In6Ga6P9SbAs2 in Pm was studied in PBE+D3(BJ) (remark: doubtful: it includes the strain energy of another functional's geometry), where its enthalpy of mixing ΔH_mix from the Pmm2 end members In2Ga2P3As and In2Ga2P3Sb equals 2.230 meV per atom. The (11-20) surface plane of CuPt-type GaAs0.5Sb0.5 (10.4 Å film) was studied in r²SCAN, where its surface energy equals 0.56 J m-2. Within PBE+D3(BJ), a sheet of SbNbSe4 in P2/m (2 layers) is found to have a work function of 5.28 eV. Within PET-OMAD-S+D3(BJ) (machine-learned potential), an Ag dopant on a Pt site in Li2PtH4 in I4/mmm (1 in 4) is found to have a substitution energy of 2.70 eV.